Simulation summary

1. O vacancy with 2 N in place of 2 O beside it near the interface of amorphous HfO2 on monolayer WS2, in the amorphous HfO$_2$, 1.1 Å away from interface 1: TASK (remark: one site in one model; a metastable level in HSE06; involves a charge at which two N have bonded as N2 or its anion; includes a wider rearrangement of the stack; the same calculation in HSE06 missed its lab check) E$_t$ − E$_V$ (+2/+1, ML WS$_2$) 1.18 eV